Calculated properties

Q: What does DFT-r2SCAN give for Y₆BiS₄ (Cmcm)?
A: The number of interstitial electrons per formula unit is 0.20.

Task: estimate the r²SCAN with HSE06 band edges result for C on O's site in Cd3(AsO4)2 (P21/c) (site 4e at 0.12 0.56 0.11) (remark: further charges may be stable).
Answer: (2+/+) level's depth below the conduction band minimum 1.04 eV and donor ionization energy (+/0) 0.46 eV

Q: What does r²SCAN+rVV10 with HSE06 band edges give for a Bi₂Te₂S/Cu₂WS₄ heterobilayer?
A: The conduction band offset (top layer relative to the bottom layer) is -1.177 eV.

Q: What does r²SCAN + SOC give for KSrVCl₆ (P3̄1c)?
A: The magnetic anisotropy energy density is -0.10 MJ/m³ and the magneto-crystalline anisotropy energy E_MCA is -0.16 meV per magnetic atom.

Q: What does GW (G0W0 from r²SCAN) give for Ag₂Ga₂Te₃Se (C2)?
A: The theoretical minimum direct band gap is 1.43 eV, the theoretical band gap in the presence of spin-orbit coupling is 1.30 eV and the theoretical direct gap Eg,dir with spin-orbit coupling included is 1.30 eV.

Task: estimate the HSE06 + SOC result for holes in SrCaSn₂O₆ (Pmn2₁).
Answer: Seebeck coefficient at 600 K and a carrier concentration of 1e+18 cm⁻³ 786 μV/K, Seebeck coefficient at 600 K and a carrier concentration of 1e+19 cm⁻³ 588 μV/K, Seebeck coefficient at 600 K and a carrier concentration of 1e+20 cm⁻³ 390 μV/K and Seebeck coefficient at 600 K and a carrier concentration of 1e+21 cm⁻³ 198 μV/K

Task: estimate the DFT-r2SCAN result for LaPdAuAl₂ (P4/nmm).
Answer: magnitude of the Au quadrupole coupling constant 119 MHz and maximum gold nuclear quadrupole resonance (NQR) frequency 59.4 MHz

Task: estimate the DFT-r2SCAN result for the 193Ir Mössbauer spectrum of V₃NiIr₂Ga₂Al (Amm2).
Answer: ΔEQ(Ir) -0.32 mm/s, zz component of the Ir electric-field-gradient tensor in its principal axis system -1.92 ×10²¹ V/m² and Ir quadrupolar asymmetry parameter ηQ 0.63

Task: estimate the r²SCAN+rVV10 with HSE06 band edges result for Nb_V in V₂O₅ (vanadium pentoxide) (C2/m) (in equilibrium with the phases into which the crystal would decompose).
Answer: ΔEf(q = 0) with the Fermi energy at the VBM 0.72 eV

Task: estimate the r²SCAN + SOC result for Sc₃CoIr₂ (Cmmm).
Answer: magnetic anisotropy energy density 0.29 MJ/m³ and magneto-crystalline anisotropy energy E_MCA 0.18 meV per magnetic atom

Q: What does r²SCAN + SOC give for Sc2Co3 (Immm)?
A: The orbital moment μL of Sc for spins parallel to the c axis is -0.007 Bohr magnetons.

Task: estimate the r²SCAN+rVV10 result for PuNI (P4/nmm).
Answer: net magnetization 0.66 T

Task: estimate the r²SCAN+rVV10 result for Rb₂AuVS₄ (Fddd).
Answer: magnitude of the Au quadrupole coupling constant 192 MHz and maximum gold nuclear quadrupole resonance (NQR) frequency 96.4 MHz

Task: estimate the r²SCAN+rVV10 with HSE06 band edges result for hexagonal MoC (101̄0) on orthorhombic BiInO₃ (010) (remark: this method failed a lab check: a barrier's change between two metals on one substrate).
Answer: ΦBn 1.48 eV

Q: What does DFT-r2SCAN give for Sr₆RhAu₂ (P2₁/c)?
A: The zz component of the Rh electric-field-gradient tensor in its principal axis system is 1.07 ×10²¹ V/m², the zz component of the Au electric-field-gradient tensor in its principal axis system is 8.38 ×10²¹ V/m², the Au quadrupolar asymmetry parameter ηQ is 0.91, the magnitude of the Au quadrupole coupling constant is 111 MHz and the maximum gold nuclear quadrupole resonance (NQR) frequency is 62.5 MHz.

Q: What does DFT-r2SCAN give for Ca₃Pt₂ (R3̄)?
A: The zz component of the Pt electric-field-gradient tensor in its principal axis system is -16.4 ×10²¹ V/m² and the Pt quadrupolar asymmetry parameter ηQ is 0.27.

Q: What does HSE06 + SOC give for holes in Ba₅Ta₂O₉(O₂) (C2/c)?
A: The peak thermoelectric power factor per relaxation time at 300 K is 5.3 ×10¹⁰ W/(m K² s), the peak thermoelectric power factor per relaxation time at 600 K is 6.3 ×10¹⁰ W/(m K² s) and the peak thermoelectric power factor per relaxation time at 900 K is 5.5 ×10¹⁰ W/(m K² s).

Task: estimate the r²SCAN with HSE06 band edges result for Cl on O's site in K6Si2O7 (P21/c) (site 4e at 0.43 0.66 0.63, in the growth that favours it most).
Answer: ΔEf(q = +1) with the Fermi energy at the VBM -1.36 eV

Q: What does DFT-r2SCAN give for Cu₄Au₄Sn (I4/m)?
A: The zz component of the Au electric-field-gradient tensor in its principal axis system is -5.88 ×10²¹ V/m² and the Au quadrupolar asymmetry parameter ηQ is 0.96.

Task: estimate the DFT-r2SCAN result for AgIn₅ (P4/mmm).
Answer: energy above the hull (EAH) 47 meV/atom

Q: What does r²SCAN+rVV10 with HSE06 band edges give for orthorhombic LaAsTe (100) covered by orthorhombic Sr₂Si (001) (remark: this method missed its lab check)?
A: The valence band offset (film relative to the substrate) is -0.12 eV.

Q: What does r²SCAN + SOC give for electrons in tetradymite Bi₂Te₂S (remark: The undoped crystal's own electrons and holes change the coefficient by 10 μV/K or more up to 10¹⁸ per cm³ at 300 K, up to 10¹⁹ at 600 K and up to 10¹⁹ at 900 K, and the second set's often at heavier doping and lower temperature too. Those values hang on the gap, and on giving electrons and holes the same relaxation time. r2SCAN usually makes a gap too narrow. HSE06 gives these bands a gap of 0.18 eV)?
A: The Seebeck coefficient at 900 K and a carrier concentration of 1e+18 cm⁻³ is -38 μV/K.

Task: estimate the DFT-r2SCAN result for La12Si6Bi (Im-3).
Answer: number of interstitial electrons per formula unit 0.45

Task: estimate the DFT-r2SCAN result for Ti₃PdZn₂ (Pmmm).
Answer: antiferromagnetic-to-paramagnetic transition temperature 162 K, largest spin-wave velocity 12 km/s and velocity of the slowest spin waves 7.0 km/s

Q: What does DFT-r2SCAN give for the 197Au Mössbauer spectrum of Ti₂Pd₂Au (Cmcm)?
A: The ΔEQ(Au) is -1.52 mm/s, the zz component of the Au electric-field-gradient tensor in its principal axis system is -14.3 ×10²¹ V/m² and the Au quadrupolar asymmetry parameter ηQ is 0.10.

Task: estimate the r²SCAN + SOC result for SnSb₂Te₄ (R3̄m) (remark: The undoped crystal's own electrons and holes change the coefficient by 10 μV/K or more up to 10¹⁸ per cm³ at 300 K, up to 10¹⁹ at 600 K and up to 10²⁰ at 900 K, and the second set's often at heavier doping and lower temperature too. Those values hang on the gap, and on giving electrons and holes the same relaxation time. r2SCAN usually makes a gap too narrow. HSE06 gives these bands a gap of 0.12 eV).
Answer: intrinsic Seebeck coefficient at 300 K 25 μV/K, intrinsic Seebeck coefficient at 600 K 98 μV/K and intrinsic Seebeck coefficient at 900 K 79 μV/K

Task: estimate the r²SCAN+rVV10 result for v_Sb⁰ in hexagonal GST-147 (P3̄m1) (site 2d at 1/3 2/3 0.15, Sb-rich) (remark: ends as Ge on Sb's site, 4.4 Å from a vacancy of Ge).
Answer: E_f -0.15 eV

Q: What does DFT-HSE06 give for interstitial C in amorphous GeO2 (mean over sites) (remark: this method missed its lab check; a learned potential made the glass; often inside a band)?
A: The Et − EV, vertical transition +1 → +2 is -0.40 eV and the +1 → +2 charge transition level below the conduction band bottom, atoms fixed in the relaxed structure of charge state +1 is 5.61 eV.

Task: estimate the r²SCAN+U result for Mn₂FeO₄ (C2/c).
Answer: mean Bader atomic volume of manganese 9.9 Å^3, mean Bader atomic volume of iron 7.7 Å^3 and mean Bader atomic volume of oxygen 12.7 Å^3

Q: What does DFT-r2SCAN give for Sr2HgOsO6 (R3)?
A: The magnitude of the Os quadrupole coupling constant is 436 MHz and the maximum osmium nuclear quadrupole resonance (NQR) frequency is 246 MHz.

Q: What does DFT-r2SCAN give for Sm₃Fe₅O₁₂ (Ia3̄d)?
A: The magnon bandwidth is 125 meV.

Task: estimate the DFT-HSE06 result for KTeF₆ (R3̄m).
Answer: theoretical band gap 1.56 eV